- Fe3CoNi4 in C2/m: EAM (force field) lowest optical phonon at the zone centre (negative if imaginary) 118.9 cm⁻¹
- BaSiF₆ in #225: r2SCAN meta-GGA formation energy -3.76 eV/atom [measured: BaSiF6 (R-3m): formation enthalpy -2894 kJ/mol (298 K)]
- In4Al3Sb2As5 in R3m: r2SCAN meta-GGA calculated band gap 0.00 eV
- Fe₄Co₄SiGe₃ in #8: HSE12s (remark: doubtful: it includes the strain energy of another functional's geometry) energy relative to the Pm order -14.92 meV/atom
- Zr2Se3 in R-3: SCAN (remark: doubtful: it includes the strain energy of another functional's geometry) formation energy -1.53 eV/atom
- Ba4Pt in Pm-3m: HISS density of states within about 0.2 eV of the Fermi level 0.747 states/eV per atom, shear modulus (Hill average) 10.22 GPa, Young's modulus (Hill average) 25.54 GPa, elastic constant C11 30.19 GPa, elastic constant C12 10.35 GPa, elastic constant C44 10.43 GPa
- InB₄N₅ in #44: MS2 median energy of the optical transitions 10.36 eV
- Sr₄Sn₃Si in #25, -3% uniaxial strain along [001]: r2SCAN meta-GGA volume 32.6 Å³/atom
- BaLaFeO₄ in #107: optB88-vdW magnetic moment 0.55 μB/atom
- Ta₆V₂Pd in #71, +1.5% uniaxial strain along [010]: HSE06 hybrid DFT volume 16.7 Å³/atom
- Pd₄CuIn in #216: r2SCAN meta-GGA calculated band gap 0.00 eV
- Ga₃Al₅PAs₇ in #160, at 3 GPa: HSE06 hybrid DFT calculated band gap 1.90 eV
- Mg₂AgGaTe₃Se in #8, Cm order with 50% unlike pairs: MS1 (remark: doubtful: it includes the strain energy of another functional's geometry) energy relative to the Cm order with 67% unlike pairs 15.88 meV/atom
- CsHgSbCl₆ in #149: TPSSh calculated smallest direct gap 3.402 eV
- Na₂CdBr₄ in #65: mTASK median energy of the optical transitions 11.86 eV
- Hg2GeS4 in I-42m: evGW0@r2SCAN calculated band gap 2.26 eV